DFT results

We ran RPBE on the complex formed by tin on a lattice site and a single vacancy in α-cobalt metal (at the lowest point of the migration energy curve) and found that its local moment on the solute is -0.1 μB and its change in the total moment from the defect is -4.1 μB.
We ran RPBE on chromium on a lattice site in Au (gold) and found that its local moment on the solute is 3.8 μB and its change in the total moment from the defect is 4.2 μB.